PET-MAD-S 1.6 (machine-learned potential) gives rhombohedral CdGa₄Sb₄Se (space group R3m) a heat of formation of -0.33 eV per atom. PET-MAD-S 1.6 (machine-learned potential) predicts that Ag2ZnSiS2Te2 (space group Cm) has a heat of formation of -0.38 eV per atom. OFR2 gives orthorhombic Fe₃Ni (space group Cmmm) (remark: doubtful: it includes the strain energy of another functional's geometry) a heat of formation of 0.01 eV per atom. vdW-DF2 predicts that Ti2Sn2SSe7 (space group P3m1) (remark: doubtful: it includes the strain energy of another functional's geometry) has a heat of formation of -0.42 eV per atom.